DFT results

bare p(2x2) Si(100) slab with buckled Si–Si dimers, band of the antisymmetric C-H stretch of CH2 bonded to C and N (the higher in wavenumber of 2 such; one mode per cell) at the reacting site after the step Hf(NEtMe)4 → Hf(NEtMe)3* + NEtMe*, 1.2 nm² cell
functional: PBEsol
remark: not checked against measurements; the product may have lower forms; rough, from few k-points
infrared intensity (per cell, summed over both in-plane directions): 5.9 km/mol

α-cristobalite SiO2(101) with 4.9 single silanols per nm², band of the Hf-O stretch of OH bonded to Hf (the lower in wavenumber of 2 such; one mode per cell) at the reacting site after the step Hf-O-H* + SiCl4 → Hf-O-SiCl3* + HCl (earlier: HfCl4 binds at O-H and loses Cl as HCl, then H2O replaces the grafted group's Cl with OH, releasing HCl (three times)), 1.6 nm² cell
functional: PBEsol
remark: not checked against measurements; a dipole slope is far from the other methods'; the product may have lower forms
infrared intensity (per cell, field normal to the surface): 12 km/mol